Calculated properties

PBEsol run on TaRe2 (I4/mmm), (110) surface, 4.5 Å film finished: surface energy = 2.86 J/m2
r2SCAN+D3(BJ) run on orthorhombic tridymite (silica) (C2221) (remark: doubtful: it includes the strain energy of another functional's geometry) finished: formation energy = -3.05 eV/atom; vs experimental value: SiO2 (low quartz (α-quartz), P3121): formation enthalpy = -910.9 kJ/mol (298 K)
optB88-vdW run on 2H-aluminum phosphide(10-10) slab, d_slab = 13.4 Å finished: ionization energy = 5.92 eV
PBEsol run on Nb4CN (P21/m), (010) surface, 6.2 Å film finished: calculated band gap = 0.00 eV
PBEsol run on rocksalt lanthanum monotelluride(110) slab, d_slab = 9.0 Å finished: surface energy = 0.82 J/m2
LDA run on boron nitride (BN), isolated sheet finished: lattice constant a = 2.487 Å, height between the outermost atoms = 0.000 Å
SevenNet-l3i5+D3(BJ) (machine-learned potential) run on K3NaSe2 (P-4m2) finished: formation energy = -1.12 eV/atom
LDA run on wurtzite zinc oxide(10-10) slab (P63mc), d_slab = 8.5 Å finished: surface energy = 1.40 J/m2
PBE+D3(BJ) run on Hf2VS4Se2 (Cm), sheet, 2 layers finished: cleavage energy = 0.48 J/m2
PBEsol run on FeSeS(100) slab (Pmn21), d_slab = 8.6 Å (remark: doubtful) finished: surface energy = 1.48 J/m2
r2SCAN+rVV10 run on Al8As7Sb (C2), Sn atom occupying an Al lattice site (site 2 of 4), site fraction 1/16 finished: substitution energy = 1.91 eV
PBEsol run on hcp zinc(0001) slab (P63/mmc), d_slab = 12.0 Å finished: mean distance to the nearest neighbour = 2.612 Å, distance between the film's outermost nuclei = 9.383 Å, shortest distance between two atoms = 2.612 Å